When K2In2B2P4O16(OH)2 [P-1] is calculated with DD-RSH-CAM with spin-orbit coupling, the theoretical band gap is 9.14 eV.
We ran r²SCAN with the RPA's correction on the neutral O vacancy (V_O) in YO [R-3m] and found that its V_O formation energy (RPA-corrected) is 6.76 eV.
When La2O2(O2) [C2/m] is calculated with r²SCAN, the cell volume per atom is 15.6 Å^3/atom.
We ran r²SCAN on LiMgPt2Al2 [P-3m1] and found that its net magnetic moment μ is 0.00 Bohr magnetons per atom.
When Y6TcBi2 [P-62m] is calculated with r²SCAN, the cell volume per atom is 28.5 Å^3/atom.
We ran r²SCAN on the neutral Cu vacancy (V_Cu) in Cu3Pt3S8 [R-3m] (Cu-rich limit) and found that its E_form is 0.60 eV.
When ZrNiAl-type TbPdAl is calculated with r²SCAN, the D_calc is 8.16 g/cm3, the energy relative to competing phases is 11 meV per atom and the density of states at the Fermi energy is 0.64 per eV per atom.
We ran r²SCAN on PdAuIn2 [Fm-3m] and found that its theoretical band gap is 0.00 eV.
We ran r²SCAN on Ca2Al3Sn [R-3m] and found that its D_calc is 3.44 g/cm3, its energy relative to competing phases is 33 meV per atom, its cohesion energy is 3.43 eV atom⁻¹ and its density of states at the Fermi energy is 0.39 per eV per atom.
When ScBe2(11-22) [P6/mmm] is calculated with r²SCAN+rVV10, the surface energy γ is 1.75 J/m2.
When a Pt dopant on an Y site (Pt_Y) in β-YF3 is calculated with the study of a defect (r²SCAN, along one configuration coordinate), the FWHM of the defect emission band at room temperature is 0.97 eV and the defect electron-phonon coupling strength (Huang-Rhys S) is 39.5.
When interstitial H in LiSrYS3 [C2/m] is calculated with the study of a defect (r²SCAN, against HSE06's band edges), the defect formation energy for a midgap Fermi level, minimized over the allowed atomic chemical potentials is 0.85 eV.